Computed values

Pt3Cu, (110) film, about 10 Å thick ({100} on the underlying cubic axes), with Ti for the outermost Pt by HSE06 -> calculated band gap 0.00 eV
Hf2Nb3TiC6 (100) (space group C2/m, monoclinic), thickness t = 9.5 Å by HSE06 -> calculated band gap 0.00 eV
CdAl4As4Se (space group Cm, monoclinic) by HSE06 -> calculated band gap 2.24 eV
NiAl6 (0001) (space group R-3, rhombohedral), thickness t = 11.2 Å by HSE06 -> calculated band gap 0.00 eV
Ba2CdB2O6, (100)-cut slab, ~8 Å thick by HSE06 -> calculated band gap 4.12 eV
NaCl-type ThC (001), thickness t = 13.2 Å by GGA-PBEsol -> calculated band gap 0.00 eV [observed: bulk ThC (Fm-3m): band gap 0 eV (a metal, no gap)]
Co3GaAl2 (110) (space group P4/mmm, tetragonal), thickness t = 4.0 Å by PBEsol+SOC -> calculated band gap 0.00 eV
WPt5Cu4 (110) (space group P4/mmm, tetragonal), thickness t = 3.9 Å by HSE06 -> calculated band gap 0.00 eV
Pd4Cu5 (space group Immm), (001) surface, 10.6 Å film by r²SCAN -> calculated band gap 0.00 eV
Ti6CoCu (space group I4/mmm) by GGA-PBEsol -> calculated band gap 0.00 eV
LaCN2F (space group Cmcm, orthorhombic) by LDA -> calculated band gap 2.63 eV
La3Ag2Al4, (001)-cut slab, thickness ≈ 8 Å, indices referred to the ordered cell, Mg substituted for the outermost Al by HSE12s -> calculated band gap 0.00 eV
In2Ga2Al2AsSb5 (space group P1, triclinic) by HSE06 -> calculated band gap 0.90 eV
Hf2InC (11-20) (space group R3m, rhombohedral), thickness t = 9.8 Å by HSE12s -> calculated band gap 0.00 eV [observed: bulk Hf2InC (211 MAX phase, P63/mmc): band gap 0 eV (a metal, no gap)]
CaGa3Al (100) (space group I4mm, tetragonal), thickness t = 13.0 Å by r²SCAN -> calculated band gap 0.00 eV
ordered CdS0.2Te0.8 (11-20) (space group R3m, rhombohedral), thickness t = 9.0 Å by HSEsol -> calculated band gap 2.11 eV
La4AsTe3 (10-10) (space group R-3m, rhombohedral), thickness t = 3.8 Å by GGA-PBEsol -> calculated band gap 0.00 eV
ordered MoP1.5As0.5 (010) (space group Cm, monoclinic), thickness t = 4.7 Å by HSE06 -> calculated band gap 0.00 eV
AuBi (10-10) (space group P6_3/mmc, hexagonal), thickness t = 15.9 Å by HSEsol -> calculated band gap 0.00 eV
Hf2AlC MAX phase (10-10) (space group P6_3/mmc, hexagonal), thickness t = 14.0 Å by r²SCAN -> calculated band gap 0.00 eV
KH2N (010) (space group P2_12_12, orthorhombic), thickness t = 10.5 Å by HSE06 -> calculated band gap 2.93 eV
ordered ReS0.5Se1.5 (space group P-1, triclinic), two-dimensional crystal, 3-layer slab by HSE06+D3 -> calculated band gap 1.84 eV
TaMoB (001) (space group Cmcm, orthorhombic), thickness t = 6.3 Å by HSE06 -> calculated band gap 0.00 eV
Ga4AlP4As (space group I-4m2, tetragonal) by mBEEF -> calculated band gap 1.96 eV